First-principles data

According to r2SCAN+rVV10, a (10-10)-oriented ordered Ba1.5Sr1.5BiN surface [P63/mmc] has an ionization potential of 3.09 eV. At the DFT-r2SCAN level, a (102)-oriented ordered Mg0.25Cd0.75Se surface [I-42m] shows an ionization potential of 6.11 eV. According to DFT-r2SCAN, a (021)-oriented Zr2La2O7 surface [C2/m] has an ionization potential of 6.24 eV. According to r2SCAN+rVV10, a (201)-oriented As2TeS2 surface [C2/m] has an ionization potential of 5.56 eV. At the DFT-r2SCAN level, a (112)-oriented AgBa2TeO6 surface [I4/m] shows an ionization potential of 6.15 eV. At the DFT-r2SCAN level, a (010)-oriented AlGaTe3 surface [Cc] shows an ionization potential of 5.19 eV. At the r2SCAN+rVV10 level, a (0001)-oriented NdBrF2 surface [R-3m] (remark: 4f levels left out) shows an ionization potential of 8.14 eV. According to r2SCAN+rVV10, a (10-1)-oriented Na3SbO4 surface [P2/c] has an ionization potential of 5.39 eV. At the DFT-r2SCAN level, a (0001)-oriented Ti2Al2BaO8 surface [P-3] shows an ionization potential of 5.33 eV. According to DFT-r2SCAN, a (010)-oriented WNa3N3 surface [Cc] has an ionization potential of 2.23 eV. At the DFT-r2SCAN level, a (001)-oriented Cu3Sr2O4Cl2 surface [I4/mmm] shows an ionization potential of 5.03 eV. According to r2SCAN+U, the (100) surface of KNiPO4 [Pna21] has an ionization potential of 5.05 eV. At the r2SCAN+rVV10 level, the (102) surface of MgHgZn2Se4 [I-42m] shows an ionization potential of 6.00 eV. At the r2SCAN+rVV10 level, a (100)-oriented GeSeS surface [P21/c] shows an ionization potential of 6.27 eV. According to DFT-r2SCAN, a (121)-oriented orthorhombic CrHoO3 surface (remark: 4f levels left out) has an ionization potential of 4.99 eV. According to DFT-r2SCAN, the (100) surface of CaMn2O4 [Pbcm] has an ionization potential of 3.05 eV.